According to ωB97X-D3(BJ), the transition structure for the gas-phase addition of H2O to the OSiH2OSiH2OSiH2 ring to form HOSiH2OSiH2OSiH2OH (singlet path; second reactant: a molecular model of a siloxane ring of three Si; surface modeled: silica) has an interatomic distance R(H-O) of the cleaving bond of 1.38 angstrom, a Mayer bond order of the scissile hydrogen–oxygen bond of 0.33, an interatomic distance R(Si-O) of the cleaving bond of 1.87 angstrom, a Mayer bond order of the scissile silicon–oxygen bond of 0.66, a r(H–O) for the bond being formed of 1.08 angstrom and a Mayer bond order of the forming H-O bond of 0.61.
At the ωB97M(2)//PBE0-D3(BJ) level, the gas-phase reaction RuCl4 → RuCl3 + Cl (remark: not checked against measurements; a ground state's spin is unsure) shows a reaction enthalpy at 298 K of 256.6 kJ/mol.
At the HSE06 on r2SCAN geometries level, a Zn atom (bonded to 4 O at 1.94 to 2.14 Å) in melt-quenched amorphous InGaZnO4 (quench rate 270 K/ps) (quenched structure 3, no defects) (remark: such values missed their lab check; a learned potential made the glass) shows a ⁶⁷Zn quadrupolar coupling constant C_Q of 16.7 MHz.
At the transition-state theory on PBEsol with r2SCAN+rVV10's prefactor level, a single Co adatom on S-covered Cu(111) (θ_S = 0.25 ML) (remark: not checked against measurements; the added element's arrangement is assumed) shows a jump rate per path along the easiest diffusion direction at 25 °C of 12 s⁻¹, a jump rate per path along the easiest diffusion direction at 100 °C of 2500 s⁻¹, a jump rate per path along the easiest diffusion direction at 250 °C of 1.1e+06 s⁻¹ and a jump rate per path along the easiest diffusion direction at 400 °C of 3.4e+07 s⁻¹.
At the DD-r2SCAN level, C on O's site next to F on O's site in monoclinic HfO2 [P21/c] (in its lowest form at each charge) (remark: the pair may not be bound; not checked against measurements) shows a (4+/2+) level relative to the valence band maximum of 2.96 eV, a pressure coefficient of the (+4/+2) transition level relative to the valence band maximum of 10 meV/GPa and a d(E_C − E_T)/dp, +4/+2 level of -2 meV/GPa.
At the r2SCAN level, Mn at the coincidence interface of Ru(0001) with O-terminated α-quartz SiO2(0001) (one solute atom per 0.82 nm², matched at 13:4 surface cells, rotated by 13.9°, SiO2 strained by -0.9% and -0.9%) (remark: not checked against measurements; an idealized interface, with no sites tried inside the SiO2; the fracture surfaces are metastable; the bare oxygen-rich face may have a lower form) shows a fracture-surface segregation energy of a solute in Ru, from a bulk substitutional site to the Ru fracture surface, negative if bound of -0.68 eV.
At the transition-state theory on r2SCAN+rVV10 level, one Kr atom in amorphous sp²-bonded BN (at one cell's bottleneck, in a ring of 8 B and 8 N atoms, centred 2.02 Å from the nearest atom of the undisturbed glass, closest contact Kr to B 2.48 Å) (remark: not checked against measurements; the glass is a bond-switching model; uncertain by an order of magnitude or more; a real film may be far more permeable) shows a base-10 logarithm of the gas permeability of that cell in mol/(m·s·Pa) at 25 °C in the dilute limit of -60.6, a base-10 logarithm of the gas permeability of that cell in mol/(m·s·Pa) at 200 °C in the dilute limit of -43.6 and a base-10 logarithm of the gas permeability of that cell in mol/(m·s·Pa) at 400 °C in the dilute limit of -34.9.
At the scalar-relativistic r2SCAN level, a single gas-phase pair of neutral Tc and Te atoms (for the lowest-energy unrestricted determinant found) shows a 2M_S at R = 1.4 Å of 1, a 2M_S at R = 1.5 Å of 1, a 2M_S at R = 1.6 Å of 1, a 2M_S at R = 1.8 Å of 5, a 2M_S at R = 2 Å of 5 and a 2M_S at R = 2.2 Å of 5.
At the B2GP-PLYP-D3(BJ)//ωB97X-D3(BJ) level, the vapor-phase elimination of atomic I from TiOI2 to give TiOI (remark: not checked against measurements) shows a ΔE_diss(0 K) of 3.31 eV.
At the RPBE on r2SCAN geometries level, vacancy-mediated migration of Li in orthorhombic NiSi [Pnma] (Si-substitutional, in a pair with V_Si, axes chosen so that c > a > b) (remark: the same calculation in r2SCAN missed its lab check) shows an activation energy of diffusion at a fixed vacancy concentration of 1.22 eV.
According to harmonic transition-state theory on r2SCAN+rVV10//rev-vdW-DF2, the surface reaction CH3N* → CH2N* + H* on the Al-terminated γ-TiAl(110) surface (remark: the same calculation in rev-vdW-DF2 missed its lab check on barriers; the slab's lower magnetic state isn't used) has a log10 of the rate constant of the forward reaction in s⁻¹ at 200 °C of 2.0, a log10 of the rate constant of the forward reaction in s⁻¹ at 300 °C of 3.7, a log10 of the rate constant of the forward reaction in s⁻¹ at 400 °C of 5.0 and a log10 of the reverse reaction rate per site in s⁻¹ at unit coverages and 300 °C of 2.3.
According to ωB97M-V/SMD//B3LYP-D4, the intermediate state in Si-N bond cleavage by OH⁻(aq) in SiBN represented by the cluster Si(OH)3-NHBH2 (3 further explicit waters, etchant at 1 mol/L, associative path; at this point: adduct) has a Si–N(leaving group) Wiberg bond index of 0.55, a q_IAO(central Si) of 1.83 e and an IAO partial charge of the leaving nitrogen atom of -0.91 e.
At the r2SCAN+rVV10 level, an adsorbed platinum cluster of 2 atoms on clean TaC(100) (lowest-energy 3D or upright configuration) shows a shortest Pt-Pt internuclear distance in the cluster of 2.33 angstrom, a shortest distance to a surface C atom of 1.98 angstrom, a Bader net charge on the supported cluster (positive = electron-deficient) of -0.86 e, a net Hirshfeld spin moment of the cluster of 0.0 μB and an adhesion energy relative to the free cluster frozen in its supported geometry (positive = bound) of 5.30 eV.
According to r2SCAN+rVV10, the N2O/CoSi2(111) adsorption system, bare substrate with Si-Co-Si trilayer termination (molecular adsorption, coverage 0.91 nm⁻²) (remark: at best metastable, as a reacted form is lower in r2SCAN+rVV10) has a shortest N_ads–Co_surf bond distance of 1.88 angstrom, a shortest N_ads–Si_surf bond distance of 1.81 angstrom, a shortest O_ads–Si_surf bond distance of 1.75 angstrom, a largest change in d(N–O) from the free to the adsorbed molecule of 0.192 angstrom and a largest N-N bond length change, adsorbed minus free molecule of 0.120 angstrom.
According to transition-state theory on optB88-vdW//r2SCAN+rVV10, the reaction [C4H9S]* + Ru(PhEt)(Et-chd) → [C4H9S]Ru(PhEt)* + Et-chd (Ru(PhEt)(Et-chd) = (1-ethyl-1,4-cyclohexadiene)(ethylbenzene)ruthenium) at a full inhibitor layer of butanethiol (bound by BuSH → C4H9S* + ½ H2; 5.7 per nm²) on bare Ru(0001) slab (10 Pa gas pressure, 1.57 nm² cell) (remark: not checked against measurements; from a constrained structure, not a true saddle; its electronic state is in doubt; with estimated vibrations) has an Arrhenius activation energy of the surface reaction starting from the adsorbed state at 250 °C of 7.08 eV, a log10 of the surface reaction rate constant relative to the adsorbed state, k in s⁻¹, T = 250 °C of -53.2 and a log10 of the reactive sticking probability at 250 °C of -66.1.
According to r2SCAN+rVV10, atomic O adsorbed on Si0.5Ge0.5(100)-(2×1), with one Cl on each dimer atom (adsorbate surface density 0.82 × 10¹⁸ m⁻²) (remark: not checked against measurements; one random arrangement of the alloy; a bond of the surface opens) has a binding energy to the surface (negative if bound) of -6.55 eV and an E(adsorbate/surface) − E(surface) − ½E(O2) of -3.71 eV.
According to ωB97M-V/SMD//B3LYP-D4 with 12 explicit outer waters, aqueous [TiOF2(OH)2]²⁻ (square pyramidal, singlet) has a combined IAO charge of all outer-sphere H2O molecules of -0.65 e.
At the rev-vdW-DF2 level, the reaction CH3CH(CH3)OH* → CH3CH(CH3)O* + H* on Al-terminated Al3Ti(110) (remark: this method missed its lab check) shows an activation energy from the adsorbed reactant of 0.59 eV and a transition-state level on the energy profile, with the gas-phase reactant as zero of -0.24 eV.
According to HSE06, Pt3Bi2S2 [I213] (r2SCAN structure) has an areal ballistic conductance for transport normal to the (001) plane of 0.206 ×10¹⁵ S/m², an areal ballistic conductance for transport normal to the (110) plane of 0.203 ×10¹⁵ S/m² and an areal ballistic conductance for transport normal to the (111) plane of 0.206 ×10¹⁵ S/m².
According to rev-vdW-DF2, MoOCl adsorbed on tetragonal MoSi2(110) with mixed Mo/Si termination has an adsorption zero-point energy difference, adsorbed minus free state of 0.05 eV, a net Bader charge of the adsorbate of -0.79 e, a ΔΦ_ads at an area of 1.25 nm² per adsorbate of 0.12 eV and a highest-frequency harmonic mode of the adsorbate of 726 cm^-1.
According to dielectric-dependent range-separated hybrid r2SCAN, the same-plane divacancy V_2Se in freestanding 1L-SnSe (puckered phase) (remark: an unsure charge correction; such values missed their lab check) has a (2+/+) level relative to the valence band maximum of 0.66 eV, a (2+/+) level's depth below the conduction band minimum of 1.53 eV, an ε(+2/+1) − E_vac of -4.42 eV, a (0/2-) level relative to the valence band maximum of 1.42 eV, a (0/2-) level's depth below the conduction band minimum of 0.78 eV and an ε(0/-2) − E_vac of -3.67 eV.
At the r2SCAN+rVV10 level, the Al(001)/wz-AlN(0001)/Al(001) heterostructure under short-circuit conditions (single-domain film of 8 cation layers, sharp interfaces, fcc Al electrodes strained to the film lattice, layer 1 at the interface P points away from) (remark: not checked against measurements; an electrode reconstructed) shows a polar cation–anion offset (out of plane, cation plane no. 1) of 0.58 angstrom, a polar cation–anion offset (out of plane, cation plane no. 2) of 0.59 angstrom, a polar cation–anion offset (out of plane, cation plane no. 3) of 0.59 angstrom, a polar cation–anion offset (out of plane, cation plane no. 4) of 0.59 angstrom, a polar cation–anion offset (out of plane, cation plane no. 5) of 0.59 angstrom and a polar cation–anion offset (out of plane, cation plane no. 6) of 0.59 angstrom.
At the scalar-relativistic CCSD(T) level, a single gas-phase pair of neutral Cl and Mo atoms (energies in the center-of-mass system, collision at zero impact parameter, lowest state found) (remark: not checked against measurements) shows a closest-approach distance at 1 eV of 1.745 angstrom, a closest-approach distance at 3 eV of 1.676 angstrom, a closest-approach distance at 10 eV of 1.519 angstrom, a closest-approach distance at 30 eV of 1.302 angstrom, a closest-approach distance at 100 eV of 1.033 angstrom and a closest-approach distance at 300 eV of 0.796 angstrom.
According to transition-state theory on optB88-vdW//r2SCAN+rVV10, tetrakis(dimethylamido)hafnium adsorbed on a full inhibitor layer of (dimethylamino)trimethylsilane (bound by SiMe3(NMe2) → SiC3H9* + C2H6N*; 1.3 per nm²) on pristine C54-TiSi2(001) (10 Pa gas pressure, 1.57 nm² cell) (remark: not checked against measurements; the slab has a lower form; with estimated vibrations) has a log₁₀ of the equilibrium fractional surface coverage of the undissociated molecule at 250 °C, reactions excluded of -7.3.